Computed values

compound, space group, case, theory, remark, result
interstitial H atom near the interface of Al₀.₅Ga₀.₅N strained in-plane to GaN(0001), -, "6.3 Å into the Al0.5Ga0.5N from interface 1, the Ga face, (0001), of GaN against Al0.5Ga0.5N, bonded to 1 Ga + 1 N at charge +1, bonded to 2 Al + 1 Ga at charge -1, Fermi level at the VBM of GaN, against H2 molecules", HSE06 hybrid DFT, one site in one model; its depth differs with its charge; not checked against measurements, defect formation energy E_f for q = -1 4.89 eV
regular Hf-O bond in the near-interface region of HfO₂ on the (0001) surface of GaN, -, "1.4 Å into the amorphous HfO2 from interface 1, the Ga face, (0001), of GaN against HfO2, total charge 0, reaction: among the atoms of Hf-O + H2, a step that breaks H-H and forms O-H, Hf-H and Hf-H", HISS, one path at one site in one model; a more direct path may be much lower; not checked against measurements, barrier for the forward reaction 1.02 eV; barrier height for the reverse reaction 1.09 eV
bare Mo(110) surface, -, "band of the C-H stretch of CH bonded to two C and O (one mode per cell) at the reacting site after the step AlMe2(OiPr) → AlMe(OiPr)* + Me*, supercell cross-section 1.1 nm²", DFT (PBEsol), not checked against measurements; the product may have lower forms, "integrated IR absorption intensity per cell, polarised along the surface normal 18 km/mol"
Rh, Fm3̄m, "Cd diffusion by exchange with a vacancy, on the Rh sublattice, in a pair with one Rh vacancy", RPBE on r2SCAN geometries, the same calculation in r2SCAN missed its lab check on differences between solutes, intrinsic diffusion activation energy (equilibrium vacancies) 3.19 eV; E_a for diffusion at constant c_v 1.44 eV
second transition state in the aqueous cleavage of the Si-N bond of Si(CH3)3-NHSiH3 (a cluster model of SiCN) by F⁻ with NH4⁺, -, "3 further explicit waters, etchant at 1 mol/L, its parts already together, associative path; at this point: Si-N breaks", B3LYP-D4/C-PCM, -, silicon–nitrogen separation along the bond to the leaving group 2.881 Å; imaginary frequency (absolute value) 66 cm-1
tetragonal BaTiO3, P4mm, Au on Ba's site, DD-RSH-CAM, the perfect host is probably unstable at 0 K, "nearest-neighbor Au-O distance (charge state +1) 1.97 Å; Au displacement from the ideal lattice site, charge state +1 1.49 Å; nearest-neighbor Au-O distance (charge state -1) 2.61 Å; Au displacement from the ideal lattice site, charge state -1 0.21 Å"
pristine Ir(111), -, "ordered monolayer of the thiol C11H25NS (R-SH → RS* + ½ H2, R = 11-aminoundecyl), areal density 4.49 nm⁻², 2-molecule supercell", optB88-vdW on rev-vdW-DF2 geometries, not checked against measurements; noisy by about 0.05 eV, work function Φ of the uncoated substrate 5.77 eV
reaction CO* → C* + O* on Si-terminated TaSi2(10-12) precovered with 5.9 O per nm², -, cell cross-section 1.53 nm^2, harmonic transition-state theory on r2SCAN+rVV10//rev-vdW-DF2, "the same calculation in rev-vdW-DF2 missed its lab check on clean surfaces' barriers; the surface itself rearranges; the barrier may be too high, as the path starts above the reactants' lowest state", base-10 logarithm of the forward reaction rate constant in s⁻¹ at 200 °C -2.3; base-10 logarithm of the forward reaction rate constant in s⁻¹ at 300 °C 0.1; base-10 logarithm of the forward reaction rate constant in s⁻¹ at 400 °C 1.8; base-10 logarithm of the per-site reverse rate constant in s⁻¹ at 300 °C and unit coverages -15.0
reactant complex of the gas-phase protolysis TaHCp2(OH)2 + H2O → TaCp2(OH)3 + H2, -, spin singlet, ωB97X-D3(BJ), -, interatomic distance for the H-H bond made in the reaction 3.62 Å; H–H Mayer bond order (bond formed in the reaction) 0.00
amorphous-phase Ga₂O₃, -, "H atom (of a hydroxyl; nearest O at 0.976 and 1.99 Å; its O has Ga at 1.92 Å (which has 5 O), Ga at 1.96 Å (3 O)) at interstitial H (charge -1; as a hydroxyl; nearest metals Ga at 2.4 Å, Ga at 2.5 Å, Ga at 2.7 Å, Ga at 2.9 Å and Ga at 3.2 Å)", LAK on r2SCAN geometries, "such values missed their lab check, which had only other elements; a learned potential made the glass; metals trap two of the electrons; includes a lasting rearrangement of the glass", ²H quadrupole coupling constant C_Q 0.264 MHz; η_Q 0.05
hydroxylated wurtzite ZnO(0001) with a bridging OH density of 5.6 × 10¹⁴ cm⁻², -, "Sn atom (in C8H21N2Sn; bonded to 2 N and C, and to 2 O of the surface) of the adsorbed product of the step O-H* + Sn(tBu)(NMe2)3 → O-Sn(tBu)(NMe2)2* + HNMe2, at a coverage of 0.92/nm²", r2SCAN+rVV10, the slab has an unscreened polarization field; the product may have lower forms, bond length d(Sn-N) 2.20 Å; bond length d(Sn-C) 2.21 Å; shortest Sn–O bond length to the surface 1.98 Å; d_max(Sn–O) to the surface 2.19 Å; z − z(top heavy atom of the adsorbate-free surface) 1.4 Å
Ni₂Si, Pnma, "migration of the S interstitial, rate-limiting saddle for diffusion confined to the (001) plane, S bonded to 4 Ni and 2 Si, with host Si atoms pushed off their ideal sites", r2SCAN meta-GGA, "rough, from a coarse k-mesh", Ω_rel 23.2 Å3